Computed values

vapor-phase conversion of MoO₂Br₂ and SiH(CH₃)₃ into MoH(O)₂Br and SiBr(CH₃)₃ by exchange of ligands by ωB97X-D3(BJ) -> entropy of activation at 298 K with respect to the free reactants (singlet channel, 1 bar standard state) -172.2 J/(mol K), ZPE correction to the singlet barrier height measured from the isolated reactants 3.1 kJ mol⁻¹
the gas-phase ligand exchange SiH3N(CH3)2 + AlI3 → SiH2IN(CH3)2 + AlHI2 by ωB97X-D3(BJ) -> entropy of activation at 298 K with respect to the free reactants (singlet channel, 1 bar standard state) -183.8 J/(mol K), ZPE correction to the singlet barrier height measured from the isolated reactants 4.9 kJ mol⁻¹
gas-phase reaction HfI4 + B(OH)(OSiH3)2 → Hf(OB(OSiH3)2)I3 + HI, second reactant: a molecular model of boron's hydroxyl; surface modeled: silica by ωB97X-D3(BJ) (remark: another of the model's groups binds in the highest saddle, which may lie too low) -> entropy of activation at 298 K with respect to the free reactants (singlet channel, 1 bar standard state) -182.1 J/(mol K), ZPE correction to the singlet barrier height measured from the isolated reactants -14.0 kJ mol⁻¹
gas-phase protolysis Ir(MeCp)(cod) + HI → Ir(cod)I + MeCpH, MeCpH: 1-methylcyclopentadiene, cod: 1,5-cyclooctadiene by ωB97X-D3(BJ) -> entropy of activation at 298 K with respect to the free reactants (singlet channel, 1 bar standard state) -156.1 J/(mol K), ZPE correction to the singlet barrier height measured from the isolated reactants 11.5 kJ mol⁻¹
silyl-transfer reaction SnCl₄ + SiHCl₃ → Sn(SiCl₃)Cl₃ + HCl in the gas phase by ωB97X-D3(BJ) -> entropy of activation at 298 K with respect to the free reactants (singlet channel, 1 bar standard state) -154.2 J/(mol K), ZPE correction to the singlet barrier height measured from the isolated reactants -9.0 kJ mol⁻¹
gas-phase abstraction Ru(dmbd)(CO)3 + NH2 → Ru(CH3C(CH2)C(CH2)CH2)(CO)3 + NH3, dmbd: 2,3-dimethylbutadiene by ωB97X-D3(BJ) -> entropy of activation at 298 K with respect to the free reactants (doublet channel, 1 bar standard state) -143.2 J/(mol K), ΔZPE‡ (doublet, relative to separated reactants) -2.6 kJ mol⁻¹
gas-phase reaction of RhCl(CO)₂ with H₂O giving the oxidative-addition product RhH(OH)Cl(CO)₂ by ωB97X-D3(BJ) -> entropy of activation at 298 K with respect to the free reactants (singlet channel, 1 bar standard state) -154.0 J/(mol K), ZPE correction to the singlet barrier height measured from the isolated reactants -0.4 kJ mol⁻¹
the gas-phase reaction MoO2Br2 + SiH3NHSiH3 → MoO2(N(SiH3)2)Br + HBr, second reactant: a molecular model of an imide bridge; surface modeled: silicon nitride by ωB97X-D3(BJ) -> entropy of activation at 298 K with respect to the free reactants (singlet channel, 1 bar standard state) -185.1 J/(mol K), ZPE correction to the singlet barrier height measured from the isolated reactants -10.3 kJ mol⁻¹
gas-phase abstraction Ni(tmeda)Cl2 + H → Ni(CH3N(CH3)CH2CHN(CH3)CH3)Cl2 + H2, tmeda: tetramethylethylenediamine by ωB97X-D3(BJ) (remark: spin-contaminated) -> entropy of activation at 298 K with respect to the free reactants (doublet channel, 1 bar standard state) -76.9 J/(mol K), ΔZPE‡ (doublet, relative to separated reactants) -7.8 kJ mol⁻¹
the gas-phase reaction MoO2Br2 + SiF(OH)(OSiH3)2 → MoO(OSiF(OSiH3)2)(OH)Br2, second reactant: a molecular model of a silanol beside a fluoride; surface modeled: silica by ωB97X-D3(BJ) -> entropy of activation at 298 K with respect to the free reactants (singlet channel, 1 bar standard state) -231.0 J/(mol K), ZPE correction to the singlet barrier height measured from the isolated reactants -2.9 kJ mol⁻¹
gas-phase reaction Si(CH3)3(NHSi(CH3)3) + cyclo[OSiH2OSiH2OSiH2OSiH2] → Si(CH3)3(NHSiH2OSiH2OSiH2OSiH2OSi(CH3)3), second reactant: a molecular model of a siloxane ring of four Si; surface modeled: silica by ωB97X-D3(BJ) -> entropy of activation at 298 K with respect to the free reactants (singlet channel, 1 bar standard state) -236.0 J/(mol K), ZPE correction to the singlet barrier height measured from the isolated reactants 12.8 kJ mol⁻¹
the gas-phase reaction Al(CH3)3 + cyclo[OSiH2OSiH2OSiH2] → Al(OSiH2OSiH2OSiH2CH3)(CH3)2, second reactant: a molecular model of a siloxane ring of three Si; surface modeled: silica by ωB97X-D3(BJ) -> entropy of activation at 298 K with respect to the free reactants (singlet channel, 1 bar standard state) -180.6 J/(mol K), ZPE correction to the singlet barrier height measured from the isolated reactants 9.5 kJ mol⁻¹
gas-phase reaction HfCpCl3 + Si(NH2)(OSiH3)3 → Hf(NH2)Cl3 + Si(OSiH3)3(cyclo[CHCHCHCHCH]), second reactant: a molecular model of an amino group on oxide; surface modeled: silicon oxynitride by ωB97X-D3(BJ) (remark: another of the model's groups binds in the highest saddle, which may lie too low) -> entropy of activation at 298 K with respect to the free reactants (singlet channel, 1 bar standard state) -262.3 J/(mol K), ZPE correction to the singlet barrier height measured from the isolated reactants 8.0 kJ mol⁻¹
gas-phase reaction Al(CH3CH(CH3)O)(CH3)2 + HOSiH2OSiH2OH → Al(OSiH2OSiH2OH)(CH3)2 + CH3CH(CH3)OH, path: proton relay through the neighboring OH; second reactant: a molecular model of a pair of neighbouring silanols; surface modeled: silica by ωB97X-D3(BJ) -> entropy of activation at 298 K with respect to the free reactants (singlet channel, 1 bar standard state) -246.8 J/(mol K), ZPE correction to the singlet barrier height measured from the isolated reactants -3.3 kJ mol⁻¹
gas-phase reaction MoOF4 + Si(OH)3(Si(OH)3) → MoO(Si(OH)3)F3 + SiF(OH)3, second reactant: a molecular model of an oxygen vacancy, which is an Si-Si bond; surface modeled: silica by ωB97X-D3(BJ) (ωB97X-V for some structures) (remark: another of the model's groups binds in the highest saddle, which may lie too low) -> entropy of activation at 298 K with respect to the free reactants (singlet channel, 1 bar standard state) -203.5 J/(mol K), ZPE correction to the singlet barrier height measured from the isolated reactants 6.6 kJ mol⁻¹
gas-phase oxidative addition Rh(hfac)(CO)2 + SiH4 → RhH(SiH3)(hfac)(CO)2, hfac: hexafluoroacetylacetonate by ωB97X-D3(BJ) -> entropy of activation at 298 K with respect to the free reactants (singlet channel, 1 bar standard state) -133.6 J/(mol K), ZPE correction to the singlet barrier height measured from the isolated reactants 3.8 kJ mol⁻¹
gas-phase silylation Pt(CH3)3Cp + Si2H6 → Pt(SiH3)(CH3)2Cp + SiH3CH3 by ωB97X-D3(BJ) -> entropy of activation at 298 K with respect to the free reactants (singlet channel, 1 bar standard state) -206.7 J/(mol K), ZPE correction to the singlet barrier height measured from the isolated reactants 8.0 kJ mol⁻¹
gas-phase ligand exchange via proton transfer WCl₆ + (CH₃)₂NNH₂ → W(CH₃N(CH₃)NH)Cl₅ + HCl by ωB97X-D3(BJ) -> entropy of activation at 298 K with respect to the free reactants (singlet channel, 1 bar standard state) -197.1 J/(mol K), ZPE correction to the singlet barrier height measured from the isolated reactants 8.4 kJ mol⁻¹
gas-phase reaction of Mo(CO)₅ with CH₃CH₂I giving the oxidative-addition product Mo(C₂H₅)I(CO)₅ by ωB97X-D3(BJ) -> entropy of activation at 298 K with respect to the free reactants (singlet channel, 1 bar standard state) -171.6 J/(mol K), ZPE correction to the singlet barrier height measured from the isolated reactants 0.0 kJ mol⁻¹
the gas-phase silylation CoCp2 + SiH4 → Co(SiH3)Cp + CpH by ωB97X-D3(BJ) -> activation entropy at 298 K and 1 bar (from separated reactants, quartet path) -116.6 J/(mol K), zero-point contribution to the activation enthalpy (from separated reactants, quartet path) 0.9 kJ/mol
gas-phase reaction between Ga(C₂H₅)₃ and atomic H yielding Ga(C₂H₄)(C₂H₅)₂ and H₂ by abstraction by ωB97X-D3(BJ) -> entropy of activation at 298 K with respect to the free reactants (doublet channel, 1 bar standard state) -102.1 J/(mol K), ΔZPE‡ (doublet, relative to separated reactants) -1.1 kJ mol⁻¹
gas-phase proton-transfer reaction Al(CH₃)₂Cl + HI → Al(CH₃)₂I + HCl by ωB97X-D3(BJ) -> entropy of activation at 298 K with respect to the free reactants (singlet channel, 1 bar standard state) -151.5 J/(mol K), ZPE correction to the singlet barrier height measured from the isolated reactants -0.7 kJ mol⁻¹
the gas-phase ligand exchange AlH(CH3)2 + SiH2Cl2 → AlH2(CH3) + SiHCl2CH3 by ωB97X-D3(BJ) -> entropy of activation at 298 K with respect to the free reactants (singlet channel, 1 bar standard state) -190.0 J/(mol K), ZPE correction to the singlet barrier height measured from the isolated reactants 12.3 kJ mol⁻¹
vapor-phase conversion of Ti(CH₃)Cl₃ and SiH₂Cl₂ into TiCl₄ and SiH₂ClCH₃ by exchange of ligands by ωB97X-D3(BJ) -> entropy of activation at 298 K with respect to the free reactants (singlet channel, 1 bar standard state) -198.7 J/(mol K), ZPE correction to the singlet barrier height measured from the isolated reactants 10.6 kJ mol⁻¹
gas-phase oxidative addition WCp2 + SiH2Cl2 → WH(SiHCl2)Cp2 by ωB97X-D3(BJ) (remark: spin-contaminated) -> entropy of activation at 298 K with respect to the free reactants (singlet channel, 1 bar standard state) -185.4 J/(mol K), ZPE correction to the singlet barrier height measured from the isolated reactants 2.4 kJ mol⁻¹
gas-phase reaction between OsO₄ and SiH₄ yielding the addition product OsO₂(SiH₃O)(OH) by ωB97X-D3(BJ) -> entropy of activation at 298 K with respect to the free reactants (singlet channel, 1 bar standard state) -126.0 J/(mol K), ZPE correction to the singlet barrier height measured from the isolated reactants 0.9 kJ mol⁻¹
gas-phase abstraction Ru(cymene)(chd) + H → Ru(cyclo[C(CH(CH2)(CH3))CHCHC(CH3)CHCH])(chd) + H2, chd: 1,3-cyclohexadiene, cymene: p-cymene by ωB97X-D3(BJ) -> entropy of activation at 298 K with respect to the free reactants (doublet channel, 1 bar standard state) -95.1 J/(mol K), ΔZPE‡ (doublet, relative to separated reactants) -6.3 kJ mol⁻¹
the gas-phase reaction Al(CH3)3 + SiH3NHSiH3 → Al(N(SiH3)2)(CH3)2 + CH4, second reactant: a molecular model of an imide bridge; surface modeled: silicon nitride by ωB97X-D3(BJ) -> entropy of activation at 298 K with respect to the free reactants (singlet channel, 1 bar standard state) -196.2 J/(mol K), ZPE correction to the singlet barrier height measured from the isolated reactants -0.4 kJ mol⁻¹
gas-phase reaction Al(CH3CH(CH3)O)(CH3)2 + SiF(OH)(OSiH3)2 → Al(OSiF(OSiH3)2)(CH3CH(CH3)O)(CH3) + CH4, second reactant: a molecular model of a silanol beside a fluoride; surface modeled: silica by ωB97X-D3(BJ) -> entropy of activation at 298 K with respect to the free reactants (singlet channel, 1 bar standard state) -260.9 J/(mol K), ZPE correction to the singlet barrier height measured from the isolated reactants 2.5 kJ mol⁻¹
the gas-phase silylation TaF5 + SiH4 → Ta(SiH3)F4 + HF by ωB97X-D3(BJ) -> entropy of activation at 298 K with respect to the free reactants (singlet channel, 1 bar standard state) -127.7 J/(mol K), ZPE correction to the singlet barrier height measured from the isolated reactants 4.4 kJ mol⁻¹
silyl-transfer reaction ScCl₃ + Si₂H₆ → Sc(SiH₃)Cl₂ + SiH₃Cl in the gas phase by ωB97X-D3(BJ) -> entropy of activation at 298 K with respect to the free reactants (singlet channel, 1 bar standard state) -159.8 J/(mol K), ZPE correction to the singlet barrier height measured from the isolated reactants 4.7 kJ mol⁻¹
the gas-phase silylation Ni(acac)2 + SiH4 → Ni(SiH3)(acac) + Hacac, Hacac: acetylacetone (enol), acac: acetylacetonate by ωB97X-D3(BJ) (ωB97X-V for some structures) (remark: a ground state's spin is unsure) -> activation entropy ΔS‡ at 298 K and 1 bar (triplet pathway, relative to isolated reactants) -137.8 J/(mol K), ΔZPE‡ relative to separated reactants (triplet path) -4.9 kJ mol⁻¹